Calculated properties

1. monoclinic ZnCd3SSe2Te in Cm, +3% [010] uniaxial strain: Stillinger-Weber (force field) (remark: without LO-TO splitting) ω_max(Γ) 392 cm-1
2. cubic NbFeCoSi in F-43m: r2SCAN meta-GGA (remark: without LO-TO splitting) ω_max(Γ) 298 cm-1
3. hexagonal TaRuCo in P6_3/mmc, -3% [0001] uniaxial strain: DFT (PBEsol) (remark: without LO-TO splitting) ω_max(Γ) 302 cm-1
4. Sc3Pb in P63/mmc: DFT (PBEsol) (remark: without LO-TO splitting) ω_max(Γ) 239 cm-1